DFT results

| Formula | System | Method | Remark | Result |
|---|---|---|---|---|
| α-cristobalite SiO₂(101) surface with 4.9 single silanol groups per nm² | band of the antisymmetric deformation of CH3 bonded to N (12 modes per cell) at the reacting site after the step Zn-O-H* + Hf(NMe2)4 → Zn-O-Hf(NMe2)3* + HNMe2 (earlier: ZnMe2 binds at O-H and loses Me as CH4, then H2O replaces the grafted group's Me with OH, releasing CH4), cell area 1.6 nm² | DFT-PBEsol | not checked against measurements; the product may have lower forms | IR band intensity per simulation cell (electric field along the surface normal) 32 km/mol |
| amorphous InGaZnO₄ with 6.9 OH/nm² | band of the bend of OH bonded to Ga (the lower in wavenumber of 2 such; one mode per cell) at the reacting site after the step O-GaMe2* + H2O → O-GaMe(OH)* + CH4 (earlier: GaMe3 binds at O-H and loses Me as CH4), cell area 1.2 nm² | r²SCAN+rVV10 | not checked against measurements; one small patch, and a learned potential made the glass; the product may have lower forms | IR band intensity per simulation cell (electric field along the surface normal) 13 km/mol |
| otherwise clean Si0.25Ge0.75(001)-2×1 | band of the Si-H stretch of SiH bonded to two Ge and Si (2 modes per cell) at the reacting site before the step H* + H* → H2(g) (at the two atoms of one dimer (Si-H and Si-H)), cell area 2.5 nm² | DFT-PBEsol | not checked against measurements; rough, from few k-points | IR intensity per cell summed over both in-plane directions 27 km/mol |
| Mo(110) with a (2×1) half-layer of O in threefold hollows | band of the antisymmetric N-H stretch of weakly hydrogen-bonded NH2 bonded to two Mo (one mode per cell) at the reacting site after the step NH3 → NH2* + H* (NH3 dissociates at a bond to H), cell area 1.1 nm² | r²SCAN+rVV10 | not checked against measurements; the product may have lower forms | IR band intensity per simulation cell (electric field along the surface normal) 0.5 km/mol |
| otherwise hydrogen-terminated Si(110) surface | band of the bend of SiH bonded to Ge and two Si (2 modes per cell) at the reacting site after the step Br* + H* → HBr(g) (at two bonded surface atoms (Ge-Br and Ge-H)), cell area 1.3 nm² | r²SCAN+rVV10 | not checked against measurements; the product may have lower forms | IR band intensity per simulation cell (electric field along the surface normal) 1.8 km/mol |
| otherwise hydrogen-terminated Ge(110) surface | band of the Ge-H stretch of GeH bonded to three Ge (one mode per cell) beside the reacting site before the step PH3(g) → PH2* + H* (at two bonded surface atoms (bare Ge and bare Ge)), cell area 1.4 nm² | r²SCAN+rVV10 | not checked against measurements | IR band intensity per simulation cell (electric field along the surface normal) 17 km/mol |
| bare Si₀.₅Ge₀.₅(001)-2×1 | band of the Si-Si stretch of SiH2 bonded to C and Si (mixed with the motion of the slab's own bonds; one mode per cell) at the reacting site after the step SiH3CH3(g) → SiH2CH3* + H* (at the two atoms of one dimer (bare Si and bare Si)), cell area 2.5 nm² | rev-vdW-DF2 | not checked against measurements; the product may have lower forms | IR band intensity per simulation cell (electric field along the surface normal) 0.6 km/mol |
| bare ruthenium (0001) substrate | band of the rock of CH3 bonded to three Ru (the lower in wavenumber of 2 such; one mode per cell) at the reacting site after the step SiMe3* → SiMe2* + Me* (earlier: SiMe3(NMe2) dissociates at its bond to NMe2), cell area 1.0 nm² | r²SCAN+rVV10 | not checked against measurements; the product may have lower forms | IR band intensity per simulation cell (electric field along the surface normal) 0.0 km/mol |